Simulation summary

ScTa2In4 [I4/mmm] / r2SCAN+D3(BJ)-ATM / electronic density of states near the Fermi level (within about 0.2 eV) 0.429 states/eV per atom